Calculated properties

Na$_2$BrF$_8$ (space group #12) was studied in DFT (r2SCAN), where its μ$_{0M}$ equals 0.076 T.
SrMnNpO$_5$ (space group #2) was studied in r2SCAN+U, where its μ$_{0M}$ equals 0.57 T.
Within DFT (r2SCAN), FePt$_2$Zn (space group #139) is found to have a μ$_{0M}$ of 0.82 T and a spin polarization P at the Fermi energy of -7 %.
Within DFT (r2SCAN), Sc$_3$C$_2$ (space group #167) is found to have a μ$_{0M}$ of 0.11 T and a spin polarization P at the Fermi energy of 27 %.
Within DFT (r2SCAN), Nb$_3$NiN (space group #63) is found to have a μ$_{0M}$ of 0.056 T and a spin polarization P at the Fermi energy of -1 %.
La$_3$NiAl$_2$O$_9$ (space group #164) was studied in r2SCAN+U, where its μ$_{0M}$ equals 0.070 T and its spin polarization P at the Fermi energy equals 100 %.
Within DFT (r2SCAN), Cs$_2$TiF$_7$ (space group #15) is found to have a μ$_{0M}$ of 0.064 T.
Fe2Pd6Ga (space group C2/m) was studied in DFT (r2SCAN), where its μ$_{0M}$ equals 0.68 T and its spin polarization P at the Fermi energy equals -42 %.
RbUV$_2$O$_8$ (space group #164) was studied in r2SCAN+U, where its μ$_{0M}$ equals 0.051 T.
Within DFT (r2SCAN), V$_{15}$MoFe$_4$ (space group #123) is found to have a μ$_{0M}$ of 0.043 T and a spin polarization P at the Fermi energy of 20 %.
Within r2SCAN+rVV10, C$_{12}$H$_{24}$CoN$_{18}$O$_{10}$ (space group #2) is found to have a μ$_{0M}$ of 0.056 T.
ZnMnCr$_4$Se$_8$ (space group #216) was studied in DFT (r2SCAN), where its μ$_{0M}$ equals 0.67 T.